Crystal & Space group & Case & Method & Remark & Result & experiment \\
\hline
L12 LuAl₃ & - & - & PBE & doubtful & mean Fermi velocity ⟨vF⟩ 7.047 10⁵ m/s & - \\
strontium disilicide & No. 191 & - & PBEsol & - & mean Fermi velocity ⟨vF⟩ 6.218 10⁵ m/s & - \\
AuIn & No. 164 & - & PBE & doubtful & mean Fermi velocity ⟨vF⟩ 8.582 10⁵ m/s & - \\
ruthenium monosilicide & No. 225 & - & PW91 & - & mean Fermi velocity ⟨vF⟩ 3.197 10⁵ m/s & - \\
hafnium mononitride & No. 194 & - & r2SCAN & doubtful & mean Fermi velocity ⟨vF⟩ 5.163 10⁵ m/s & - \\
B2 FeCo & No. 221 & - & PBE & - & mean Fermi velocity ⟨vF⟩ 3.431 10⁵ m/s; spin polarization ratio near the Fermi energy -61.63 %; maximum local spin moment 2.769 μ_B & ordered moment = 3 μB (CuZn type, for Fe, ordered state) \\
auricupride (Cu₃Au) & - & - & PBEsol & doubtful & mean Fermi velocity ⟨vF⟩ 8.466 10⁵ m/s & - \\
cubic rhenium(VI) oxide & - & uniaxially strained by +2% along [001] & PBE & - & mean Fermi velocity ⟨vF⟩ 8.369 10⁵ m/s; strain-induced change in total energy 9.721 meV per atom; applied uniaxial stress (σ > 0 for tension) 11.19 GPa & - \\
CsCl-type MgGd & - & - & PBE & - & mean Fermi velocity ⟨vF⟩ 2.858 10⁵ m/s; maximum local spin moment 7.152 μ_B & - \\
Ti₂SiGe & No. 10 & uniaxially strained by -3.6% along [100] & r2SCAN & doubtful & mean Fermi velocity ⟨vF⟩ 3.943 10⁵ m/s & - \\
β-AlCo & - & - & PBEsol & doubtful & mean Fermi velocity ⟨vF⟩ 2.829 10⁵ m/s & - \\
hcp magnesium metal & - & initial structure: hcp & revPBE & doubtful & mean Fermi velocity ⟨vF⟩ 9.086 10⁵ m/s & - \\
CoPt & No. 221 & - & PBE & doubtful & mean Fermi velocity ⟨vF⟩ 2.444 10⁵ m/s & - \\
Ca2GaPb & Amm2 & on the lattice of Ca2GaSn & rev-vdW-DF2 & - & mean Fermi velocity ⟨vF⟩ 4.198 10⁵ m/s & - \\
niobium mononitride & No. 225 & - & PBEsol & - & mean Fermi velocity ⟨vF⟩ 9.002 10⁵ m/s & - \\
AgAl₃ & No. 166 & - & PBE & - & mean Fermi velocity ⟨vF⟩ 10.05 10⁵ m/s; ħω_p (directional average) 9.371 eV; intraband plasma frequency ωp (E ∥ ab) 9.307 eV; c-axis Drude plasma frequency 9.500 eV; bulk resistivity × MFP, directional mean 7.419 10⁻¹⁶ Ω m²; bulk resistivity × MFP, basal plane 7.441 10⁻¹⁶ Ω m² & - \\